Relaxed structures from a DFT study of Ga on As's site near the interface of Al2O3 on In0.5Ga0.5As(110)

They can include metastable forms and reference structures, such as a clean host or a free molecule. Learned potentials proposed many of the starting structures, and made any amorphous part.

A periodic cell (Al60As53Ga31H4In24O90), relaxed in r2SCAN:
262
Lattice="11.849 0 0 0 12.4576 0 0.4713 -0.3127 30.4117" pbc="T T T"
As 1.581 4.094 0.149
As 7.339 8.249 0.15
As 1.565 8.208 0.199
As 1.555 12.39 0.338
As 7.814 4.125 0.407
Ga 3.025 6.16 0.487
Ga 9.064 1.885 0.624
Ga 8.88 6.447 0.646
Ga 8.909 10.034 0.693
As 7.7 12.276 0.771
Ga 2.667 2.05 0.876
Ga 2.667 10.268 0.854
H 8.48 12.284 2.07
In 0.158 4.104 2.363
In 6.014 8.183 2.434
In 6.068 4.136 2.459
In 0.218 8.196 2.454
In 0.102 12.324 2.522
As 10.428 2.003 2.643
As 4.394 2.094 2.603
As 4.382 6.136 2.57
As 10.38 6.178 2.57
As 4.354 10.223 2.623
As 10.381 10.211 2.639
In 5.784 12.375 2.652
As 1.627 4.089 4.578
As 7.583 4.074 4.612
Ga 8.955 6.157 4.635
As 1.679 8.186 4.637
As 7.551 8.206 4.582
Ga 8.914 10.277 4.641
As 1.669 12.366 4.638
As 7.526 12.367 4.638
Ga 3 2.026 4.683
Ga 8.921 1.986 4.652
Ga 3.067 6.122 4.658
Ga 3.01 10.273 4.713
As 10.273 1.979 6.733
In 5.986 4.06 6.718
In 11.866 4.063 6.657
As 4.373 6.122 6.747
As 10.278 6.139 6.723
In 5.977 8.194 6.696
In 11.88 8.209 6.684
As 10.284 10.293 6.689
In 5.955 12.376 6.736
In 11.886 12.37 6.692
As 4.358 1.999 6.75
As 4.381 10.277 6.759
Ga 2.937 2.015 8.796
Ga 8.915 1.979 8.832
As 1.568 4.071 8.775
As 7.553 4.059 8.831
Ga 2.959 6.133 8.783
Ga 8.929 6.128 8.817
As 1.587 8.204 8.797
As 7.567 8.201 8.786
Ga 2.971 10.268 8.802
Ga 8.923 10.289 8.756
As 1.618 12.361 8.782
As 7.55 12.364 8.797
In 5.849 -0.056 10.793
As 4.354 10.247 10.848
As 10.233 10.28 10.828
As 4.309 2.032 10.857
As 10.264 1.96 10.929
In 11.869 4.034 10.907
In 5.935 4.073 10.916
As 4.307 6.144 10.85
As 10.261 6.11 10.919
In 5.948 8.177 10.856
In 11.852 8.211 10.906
In 11.87 12.337 10.863
Ga 8.769 10.339 12.823
As 1.771 -0.122 12.852
As 7.382 -0.046 12.865
Ga 2.951 6.172 12.916
Ga 3.019 10.195 12.929
Ga 8.872 1.939 13.012
Ga 3.054 1.982 12.998
As 1.674 4.057 12.968
Ga 8.842 6.089 12.975
As 7.501 8.174 12.958
As 7.482 4.012 13.055
As 1.477 8.242 13.077
In 11.89 12.271 14.741
Ga 9.86 10.733 14.891
As 10.498 2.021 14.96
As 4.318 6.055 14.984
As 10.258 6.141 15.006
As 4.382 10.169 15.035
In 11.966 4.153 15.055
In 5.981 8.085 15.11
In 11.449 8.504 15.089
As 4.351 1.835 15.196
In 5.923 3.931 15.209
In 6.093 12.217 15.168
Ga 2.562 6.351 16.673
As 8.298 11.936 16.67
Ga 2.708 9.906 16.818
Ga 9.071 9.633 16.945
As 1.54 12.165 16.992
Ga 2.727 2.013 17.077
As 7.927 3.546 17.054
Ga 8.979 5.784 17.087
As 1.044 8.166 17.171
Ga 9.787 1.649 17.315
As 1.446 4.203 17.335
As 7.489 7.776 17.33
H 3.504 9.548 18.225
O 3.58 6.706 18.26
O 10.456 9.967 18.312
H 7.293 3.651 18.435
O 10.843 2.82 18.497
Al 11.444 11.433 18.505
O 10.569 0.441 18.868
O 3.424 1.528 18.882
O 9.973 5.544 18.884
O 5.07 4.163 19.091
Al 11.354 4.444 19.152
Al 2.225 0.149 19.333
Al 3.906 5.415 19.391
Al 3.933 8.036 19.4
O 5.327 9.146 19.551
O 5.957 11.938 19.552
Al 7.143 8.615 19.709
O 0.84 11.186 19.733
Al 9.9 9.293 19.848
O 8.061 10.107 19.823
Al 11.215 1.771 19.94
Al 4.123 2.775 19.949
O 8.894 7.852 19.915
O 2.883 4.186 20.195
Al 4.954 10.75 20.228
O 3.245 11.309 20.238
O 1.162 1.366 20.258
Al 9.052 6.188 20.259
O 2.361 8.395 20.331
O 6.038 2.397 20.421
Al 6.337 4.121 20.355
O 0.738 5.721 20.406
O 4.631 6.683 20.418
O 7.41 5.524 20.51
Al 1.941 10.122 20.537
Al 6.357 0.711 20.626
O 11.4 8.582 20.743
O 10.992 3.603 20.766
Al 0.877 7.42 20.885
O 10.17 10.727 20.973
O 8.078 0.505 21.088
Al 8.488 11.213 21.065
Al 1.753 4.674 21.459
O 6.811 8.06 21.451
O 10.673 1.152 21.623
O 3.645 2.196 21.62
Al 5.986 6.455 21.564
Al 1.959 1.837 21.753
O 5.488 4.618 21.845
O 9.889 6.001 21.865
O 5.354 0.453 22.02
O 5.115 10.289 22.004
Al 11.318 9.976 22.065
Al 9.026 1.437 22.219
Al 10.252 4.26 22.227
O 1.298 10.025 22.183
O 1.249 3.256 22.474
O 8.797 3.175 22.597
Al 6.559 9.382 22.601
O 7.861 10.604 22.596
O 2.703 5.495 22.694
O 0.653 7.106 22.713
O 1.522 0.541 22.902
Al 4.928 2.003 22.943
Al 11.576 0.444 22.971
Al 10.713 7.204 23.006
O 5.25 6.661 23.15
Al 4.801 11.653 23.147
Al 4.408 5.081 23.297
O 10.53 8.923 23.267
O 11.164 11.303 23.392
O 11.217 4.438 23.686
Al 2.026 9.698 23.747
O 9.033 0.532 23.754
O 2.951 8.221 23.85
O 6.509 1.97 23.883
Al 2.034 6.654 23.912
O 4.362 3.46 23.999
O 4.155 0.772 24.106
Al 7.641 3.3 24.104
O 3.273 10.931 24.119
Al 0.602 3.09 24.232
O 6.161 8.794 24.2
Al 7.952 11.564 24.226
O 6.205 11.668 24.185
O 11.35 1.645 24.25
Al 4.591 7.696 24.399
Al 2.416 0.612 24.455
O 6.981 4.762 24.641
O 10.176 6.725 24.614
Al 10.767 10.096 24.662
O 2.148 2.295 24.912
O 3.666 6.057 24.9
O 0.767 9.723 24.955
O 8.927 10.332 25.035
Al 9.801 1.435 25.12
Al 11.291 5.367 25.248
Al 5.888 0.605 25.292
O 8.909 2.945 25.319
O 0.968 6.422 25.388
Al 3.76 2.864 25.543
O 12.153 3.864 25.824
O 7.615 0.292 25.904
Al 6.598 8.54 25.909
O 2.132 -0.137 26.021
O 7.572 7.039 26.049
Al 3.364 11.05 25.952
Al 9.324 7.047 26.146
O 4.87 8.19 26.142
O 4.998 1.821 26.34
Al 6.902 5.339 26.264
O 4.95 11.526 26.342
O 10.832 10.308 26.448
Al 3.839 5.652 26.634
O 3.038 4.033 26.718
O 10.18 1.417 26.812
O 10.252 5.661 26.75
O 2.581 9.745 26.836
Al 0.716 9.951 26.801
Al 9.026 10.097 26.834
O 7.164 9.837 26.959
Al 9.032 3.069 27.116
O 5.429 5.446 27.069
Al 1.232 6.828 27.142
Al 1.371 3.693 27.233
O 9.487 8.363 27.304
O 2.947 6.987 27.439
O 7.794 4.334 27.451
Al 3.787 8.587 27.524
O 12.205 8.28 27.601
Al 7.912 0.321 27.656
Al 5.782 10.761 27.722
Al 1.81 0.353 27.794
O 0.989 1.998 27.787
O 0.783 5.281 27.941
O 0.562 11.492 27.952
O 9.104 11.498 27.977
Al 4.975 1.24 28.102
Al 11.133 1.863 28.22
O 8.057 1.985 28.155
O 6.298 -0.096 28.329
O 3.415 0.578 28.319
O 10.436 3.506 28.282
Al 10.895 5.213 28.345
O 4.77 9.601 28.504
Al 10.714 8.253 28.633
Al 6.995 3.332 28.8
Al 10.767 11.492 28.758
O 5.466 2.619 28.997
O 10.537 6.599 29.355
O 10.719 0.724 29.476
O 10.602 9.826 29.478
H 4.557 5.857 29.742

A periodic cell (Al60As53Ga31H4In24O90, charge +3, net moment 1 μB), relaxed in HSE06:
262
Lattice="11.849 0 0 0 12.4576 0 0.4713 -0.3127 30.4117" pbc="T T T"
As 1.657 4.128 0.128
As 1.633 8.222 0.172
As 7.347 8.267 0.171
As 1.638 12.437 0.3
As 7.823 4.149 0.425
Ga 3.102 6.186 0.473
Ga 9.071 1.917 0.636
Ga 8.891 6.471 0.659
Ga 8.93 10.034 0.717
Ga 2.732 10.293 0.81
As 7.745 12.287 0.806
Ga 2.761 2.096 0.861
H 8.569 12.301 2.082
In 0.215 4.115 2.324
In 0.274 8.204 2.408
In 6.054 8.192 2.448
In 6.12 4.144 2.472
As 10.444 6.186 2.547
In 0.16 12.343 2.467
As 10.493 2.016 2.624
As 4.468 2.098 2.615
As 4.447 6.14 2.567
As 4.411 10.237 2.604
As 10.454 10.223 2.628
In 5.841 12.376 2.654
As 1.692 4.077 4.547
Ga 9.001 1.977 4.627
As 7.664 4.063 4.6
Ga 3.126 6.109 4.629
Ga 9.033 6.144 4.606
As 1.749 8.177 4.584
As 7.632 8.2 4.569
Ga 8.99 10.273 4.625
As 1.726 12.358 4.6
As 7.603 12.36 4.631
Ga 3.059 2.013 4.665
Ga 3.067 10.27 4.674
In 0.114 4.033 6.624
In 0.111 8.182 6.603
In 6.048 8.174 6.649
As 4.444 1.969 6.735
As 10.375 1.955 6.713
In 6.062 4.028 6.669
As 4.467 6.094 6.709
As 10.377 6.108 6.697
As 4.466 10.259 6.721
As 10.382 10.268 6.68
In 0.123 12.348 6.655
In 6.034 12.352 6.706
Ga 3.061 6.083 8.725
As 1.706 8.166 8.696
As 7.654 8.163 8.747
Ga 3.068 10.245 8.746
Ga 9.002 10.244 8.714
Ga 3.062 1.949 8.783
Ga 9.021 1.949 8.784
As 1.686 4.013 8.75
As 7.645 4.007 8.779
Ga 9.006 6.083 8.75
As 1.702 12.322 8.765
As 7.664 12.33 8.765
In 11.934 8.132 10.721
In 6.045 3.986 10.836
In 11.97 3.987 10.839
As 4.456 6.064 10.785
In 6.038 8.135 10.785
As 4.478 10.221 10.807
As 10.371 10.235 10.804
In 6.033 12.318 10.77
In 11.976 12.32 10.841
As 4.443 1.929 10.884
As 10.363 1.921 10.915
As 10.359 6.052 10.855
Ga 8.868 10.132 12.715
Ga 3.135 6.035 12.835
As 1.748 8.146 12.758
As 1.746 3.995 12.918
Ga 8.958 6.015 12.885
Ga 3.155 10.201 12.864
As 1.805 12.273 12.884
As 7.566 -0.129 12.954
Ga 3.13 1.932 12.984
Ga 8.981 1.943 12.979
As 7.567 3.98 12.999
As 7.571 8.072 12.95
In 11.985 8.018 14.744
Ga 9.595 11.199 14.881
In 12.048 12.264 14.89
As 10.546 1.964 15.014
In 0.24 4.08 15.032
As 4.374 6.031 14.978
As 10.309 6.057 14.974
As 4.447 10.129 14.991
In 6.045 3.96 15.142
In 6.01 8.049 15.059
In 5.99 12.242 15.095
As 4.444 1.92 15.156
Ga 2.576 6.365 16.655
As 8.168 12.184 16.666
Ga 2.779 9.991 16.779
As 1.721 12.259 16.987
Ga 2.847 2.018 17.057
As 7.978 3.633 17.056
Ga 9.074 5.854 17.133
As 1.043 8.297 17.059
As 1.509 4.216 17.318
As 7.459 7.774 17.292
Ga 9.894 1.829 17.407
Ga 8.484 10.002 17.54
H 3.513 9.533 18.189
O 3.514 6.709 18.271
O 10.303 10.001 18.293
H 7.219 3.748 18.362
O 10.983 2.91 18.543
O 3.412 1.519 18.918
O 9.986 5.582 18.921
O 10.47 0.579 18.957
O 5 4.151 19.129
Al 11.413 4.544 19.244
Al 10.986 11.401 19.167
Al 2.139 0.189 19.345
Al 3.833 5.405 19.401
Al 3.875 8.032 19.405
O 8.049 9.956 19.547
O 5.27 9.152 19.587
Al 7.037 8.46 19.704
Al 9.856 9.121 19.795
O 0.775 11.225 19.758
Al 11.215 1.889 20.038
Al 4.03 2.781 20.005
O 8.799 7.758 19.968
O 6.313 11.684 20.004
O 2.805 4.193 20.224
O 3.231 11.304 20.188
O 1.133 1.394 20.31
Al 9.001 6.098 20.32
O 2.293 8.408 20.293
O 5.952 2.373 20.425
Al 6.247 4.098 20.404
O 0.695 5.721 20.412
O 4.578 6.678 20.407
Al 4.916 10.709 20.378
O 7.353 5.465 20.527
Al 1.903 10.14 20.529
O 11.364 8.601 20.664
O 10.065 10.769 20.74
Al 6.329 0.755 20.81
O 10.934 3.645 20.813
Al 8.107 11.243 20.764
Al 0.838 7.428 20.919
O 8.072 0.576 21.094
O 6.724 8.012 21.44
Al 1.697 4.66 21.525
Al 5.889 6.414 21.594
O 10.674 1.193 21.673
O 3.56 2.217 21.675
Al 1.882 1.834 21.846
O 5.405 4.614 21.876
O 9.841 5.979 21.91
Al 11.234 10.007 21.99
O 5.204 0.432 22.056
O 4.996 10.245 22.113
Al 9.025 1.452 22.248
O 1.237 10.009 22.157
Al 10.203 4.248 22.311
O 7.764 10.523 22.366
O 1.154 3.255 22.534
O 8.747 3.177 22.628
Al 6.454 9.309 22.599
O 2.646 5.502 22.725
O 0.594 7.105 22.706
O 1.424 0.542 22.982
Al 4.815 2.004 23.018
Al 10.663 7.189 23.044
Al 11.477 0.464 23.078
O 5.172 6.67 23.163
O 10.453 8.92 23.157
O 11.054 11.28 23.287
Al 4.745 11.647 23.265
Al 4.343 5.086 23.367
O 8.962 0.467 23.707
Al 1.983 9.707 23.743
O 11.152 4.436 23.761
O 6.45 1.981 23.864
Al 1.985 6.659 23.947
O 2.896 8.222 23.851
O 4.285 3.458 24.043
Al 7.97 11.428 23.962
Al 7.576 3.321 24.134
O 4.085 0.763 24.154
O 6.136 8.779 24.212
O 3.223 10.931 24.157
O 6.269 11.72 24.161
Al 0.478 3.041 24.338
O 11.177 1.616 24.36
Al 4.528 7.698 24.43
Al 2.348 0.609 24.517
Al 10.725 10.07 24.598
O 6.889 4.775 24.651
O 10.154 6.764 24.655
O 3.614 6.062 24.923
O 0.697 9.724 24.909
O 8.876 10.298 24.938
O 2.078 2.286 24.958
Al 9.498 1.316 25.239
Al 5.991 0.658 25.303
Al 11.259 5.379 25.307
O 8.809 2.949 25.355
O 0.925 6.44 25.409
Al 3.705 2.847 25.593
O 7.733 0.478 25.941
O 12.111 3.879 25.894
Al 6.562 8.53 25.927
Al 3.34 11.085 26.006
O 2.057 -0.158 26.057
O 7.535 7.035 26.068
O 4.829 8.206 26.144
Al 9.282 7.064 26.18
O 5.017 1.838 26.332
Al 6.851 5.34 26.288
O 4.965 11.532 26.282
O 10.776 10.352 26.362
Al 3.788 5.655 26.666
O 2.999 4.031 26.754
O 10.202 5.678 26.777
O 2.528 9.755 26.822
Al 0.656 9.988 26.774
Al 8.995 10.133 26.781
O 10.093 1.454 26.877
O 7.148 9.857 26.917
O 5.38 5.473 27.082
Al 8.992 3.092 27.162
Al 1.191 6.864 27.167
Al 1.336 3.708 27.303
O 9.453 8.409 27.292
O 2.908 7.01 27.443
O 7.736 4.343 27.48
Al 3.74 8.613 27.524
O 12.153 8.321 27.587
Al 7.939 0.375 27.716
Al 5.776 10.781 27.682
O 0.954 2.001 27.833
Al 1.764 0.345 27.854
O 0.749 5.318 27.968
O 0.495 11.488 27.962
O 9.087 11.501 27.969
Al 4.968 1.244 28.085
O 3.414 0.551 28.24
Al 11.092 1.886 28.243
O 6.3 -0.08 28.283
O 8.042 2.024 28.256
O 10.412 3.537 28.319
Al 10.863 5.24 28.365
O 4.742 9.645 28.464
Al 10.67 8.286 28.627
Al 6.951 3.35 28.845
Al 10.724 11.51 28.793
O 5.43 2.606 29.019
O 10.512 6.638 29.358
O 10.693 0.74 29.502
O 10.579 9.842 29.494
H 4.654 5.884 29.741

A periodic cell (Al60As53Ga31H4In24O90, charge +2), relaxed in HSE06:
262
Lattice="11.849 0 0 0 12.4576 0 0.4713 -0.3127 30.4117" pbc="T T T"
As 1.643 4.125 0.136
As 1.621 8.223 0.178
As 7.347 8.269 0.173
As 1.622 12.435 0.308
As 7.816 4.152 0.43
Ga 3.09 6.185 0.479
Ga 9.067 1.92 0.642
Ga 8.889 6.472 0.665
Ga 8.929 10.037 0.721
Ga 2.718 10.292 0.825
As 7.738 12.289 0.807
Ga 2.744 2.092 0.874
H 8.558 12.303 2.085
In 0.208 4.115 2.34
In 0.267 8.205 2.421
In 6.11 4.145 2.483
In 6.049 8.194 2.454
In 0.151 12.343 2.485
As 10.482 2.017 2.631
As 4.456 2.096 2.621
As 4.437 6.142 2.57
As 10.435 6.187 2.556
As 4.401 10.237 2.611
As 10.444 10.224 2.638
In 5.834 12.376 2.664
Ga 8.99 1.975 4.641
As 1.681 4.077 4.559
As 7.651 4.061 4.61
Ga 3.117 6.109 4.64
Ga 9.023 6.144 4.621
As 1.737 8.177 4.597
As 7.62 8.199 4.575
Ga 8.982 10.272 4.645
As 1.713 12.357 4.617
As 7.591 12.358 4.639
Ga 3.05 2.011 4.68
Ga 3.058 10.269 4.689
In 11.947 4.029 6.639
In 11.949 8.185 6.624
As 4.431 1.964 6.746
As 10.359 1.952 6.722
In 6.052 4.024 6.69
As 4.456 6.091 6.716
As 10.365 6.108 6.707
In 6.041 8.173 6.665
As 4.455 10.257 6.731
As 10.365 10.266 6.702
In 0.11 12.343 6.682
In 6.026 12.349 6.724
Ga 3.038 6.071 8.732
As 1.697 8.163 8.709
Ga 3.045 1.939 8.802
Ga 9.008 1.941 8.806
As 1.665 4.002 8.757
As 7.634 4.007 8.795
Ga 8.996 6.082 8.773
As 7.642 8.162 8.756
Ga 3.057 10.248 8.766
Ga 8.998 10.246 8.76
As 1.677 12.315 8.793
As 7.648 12.327 8.777
In 11.925 8.144 10.74
As 4.417 6.062 10.789
In 5.993 8.129 10.773
As 4.468 10.238 10.815
In 6.05 12.328 10.819
As 4.437 1.93 10.886
As 10.354 1.907 10.925
In 6.027 3.993 10.856
In 11.955 3.977 10.858
As 10.352 6.05 10.869
As 10.331 10.211 10.86
In 11.957 12.289 10.892
Ga 3.091 6.061 12.844
As 1.702 8.18 12.802
As 1.734 4.006 12.933
Ga 8.929 5.987 12.896
As 7.498 8 12.918
Ga 8.877 10.003 12.851
Ga 3.131 10.226 12.87
As 1.796 12.302 12.928
As 7.606 12.271 12.945
Ga 3.126 1.937 12.986
Ga 8.986 1.897 13.008
As 7.566 3.941 13.005
In 11.84 8.196 14.741
Ga 9.783 10.928 14.924
In 12.006 12.228 14.928
As 10.586 1.995 14.991
In 12.064 4.129 15.04
As 4.346 6.027 14.976
As 10.297 6.111 14.969
As 4.45 10.146 14.993
In 6.035 3.962 15.139
In 5.983 8.042 15.05
In 6.048 12.231 15.075
As 4.465 1.904 15.152
Ga 2.545 6.383 16.64
As 8.278 12.134 16.576
Ga 2.77 10.008 16.772
Ga 2.865 2.009 17.049
As 1.029 8.316 17.04
As 1.729 12.281 17.001
As 7.973 3.625 17.05
Ga 9.06 5.849 17.11
As 1.51 4.224 17.321
As 7.438 7.762 17.292
Ga 9.895 1.813 17.361
Ga 8.482 9.984 17.518
H 3.493 9.518 18.195
O 3.498 6.721 18.257
O 10.308 9.983 18.291
H 7.237 3.743 18.374
O 10.965 2.898 18.529
O 3.427 1.526 18.931
O 9.985 5.577 18.911
O 10.472 0.566 18.958
O 4.993 4.158 19.121
Al 10.994 11.392 19.144
Al 11.41 4.532 19.213
Al 2.15 0.198 19.337
Al 3.82 5.413 19.379
Al 3.869 8.044 19.384
O 8.047 9.955 19.545
O 5.269 9.156 19.585
Al 7.036 8.46 19.693
Al 9.851 9.121 19.792
O 0.771 11.22 19.764
Al 11.213 1.879 20.017
Al 4.032 2.794 20.006
O 8.798 7.758 19.969
O 6.313 11.691 19.998
O 2.806 4.2 20.225
O 3.234 11.309 20.193
O 1.135 1.396 20.306
Al 9.004 6.097 20.306
O 2.294 8.41 20.298
O 5.956 2.385 20.427
Al 6.247 4.109 20.385
O 0.694 5.729 20.412
O 4.574 6.682 20.389
Al 4.918 10.712 20.369
O 7.353 5.471 20.525
Al 1.906 10.143 20.523
O 11.357 8.599 20.671
O 10.061 10.769 20.736
Al 6.332 0.763 20.798
O 10.944 3.644 20.799
Al 8.113 11.246 20.751
Al 0.838 7.433 20.911
O 8.074 0.579 21.089
O 6.721 8.016 21.433
Al 1.69 4.667 21.515
Al 5.884 6.419 21.578
O 10.678 1.199 21.669
O 3.563 2.227 21.678
Al 1.884 1.841 21.836
O 5.402 4.619 21.866
O 9.843 5.981 21.902
Al 11.234 10.014 21.978
O 5.216 0.445 22.055
O 5 10.255 22.11
Al 9.03 1.456 22.238
O 1.238 10.015 22.154
Al 10.213 4.251 22.294
O 7.764 10.529 22.359
O 1.156 3.259 22.531
O 8.755 3.181 22.621
Al 6.455 9.313 22.587
O 2.64 5.505 22.722
O 0.595 7.113 22.706
O 1.43 0.549 22.978
Al 4.821 2.015 23.011
Al 10.662 7.197 23.031
Al 11.484 0.47 23.068
O 5.168 6.675 23.151
O 10.455 8.928 23.156
Al 4.337 5.091 23.349
O 11.056 11.287 23.281
Al 4.752 11.657 23.258
O 8.96 0.474 23.702
Al 1.984 9.715 23.735
O 11.153 4.439 23.753
O 2.896 8.23 23.848
O 6.455 1.993 23.867
Al 1.982 6.667 23.939
Al 7.973 11.432 23.947
O 4.291 3.468 24.041
Al 7.589 3.329 24.125
O 4.093 0.773 24.15
O 6.138 8.783 24.202
O 3.224 10.941 24.15
O 6.273 11.729 24.161
Al 0.481 3.046 24.329
O 11.182 1.618 24.356
Al 4.528 7.701 24.421
Al 2.354 0.615 24.51
O 6.908 4.785 24.645
O 10.155 6.77 24.645
Al 10.729 10.079 24.59
O 3.613 6.069 24.915
O 0.702 9.734 24.905
O 8.878 10.308 24.932
O 2.081 2.292 24.956
Al 9.503 1.32 25.232
Al 5.999 0.675 25.293
Al 11.26 5.385 25.295
O 8.817 2.955 25.351
O 0.925 6.446 25.405
Al 3.708 2.854 25.587
O 7.735 0.492 25.94
O 12.113 3.885 25.885
Al 6.563 8.536 25.918
Al 3.341 11.089 25.997
O 2.062 -0.151 26.053
O 7.538 7.043 26.064
O 4.831 8.21 26.135
Al 9.286 7.071 26.171
O 5.018 1.843 26.328
Al 6.858 5.345 26.282
O 4.963 11.534 26.28
O 10.778 10.357 26.355
O 3.001 4.038 26.749
Al 3.79 5.661 26.656
O 10.206 5.684 26.769
O 2.53 9.761 26.818
Al 0.657 9.994 26.768
Al 8.997 10.139 26.773
O 10.096 1.458 26.873
O 7.151 9.862 26.909
O 5.383 5.478 27.07
Al 8.995 3.095 27.156
Al 1.192 6.868 27.162
Al 1.337 3.712 27.295
O 9.457 8.415 27.285
O 2.91 7.015 27.437
O 7.739 4.347 27.476
Al 3.743 8.617 27.516
O 12.154 8.326 27.582
Al 7.941 0.381 27.713
Al 5.778 10.785 27.676
Al 1.766 0.35 27.849
O 0.954 2.006 27.828
O 0.751 5.322 27.963
O 0.496 11.493 27.956
O 9.089 11.505 27.964
Al 4.969 1.249 28.08
O 3.414 0.559 28.242
Al 11.093 1.89 28.241
O 6.301 -0.076 28.279
O 8.047 2.029 28.255
O 10.415 3.543 28.313
Al 10.864 5.247 28.359
O 4.748 9.645 28.457
Al 10.671 8.29 28.624
Al 6.956 3.354 28.845
Al 10.726 11.514 28.791
O 5.435 2.611 29.009
O 10.512 6.643 29.351
O 10.694 0.744 29.498
O 10.579 9.846 29.491
H 4.636 5.88 29.741
